Calculated properties

interstitial O near the interface of amorphous SiO2 on amorphous InGaZnO4, 4.7 Å into the amorphous InGaZnO4 from interface 1, bonded to 1 Ga + 1 In + 1 O at charge +2, bonded to 2 Ga + 2 In at charge -2 by r2SCAN (remark: one site in one model; the glass itself may hold the carrier; includes a wider rearrangement of the stack; the defect moves or rebonds away from this site; not converged with the cell's size; the same calculation in HSE06 missed its lab check) → (0/-2) charge transition level above the VBM of amorphous InGaZnO$_{4}$ 0.92 eV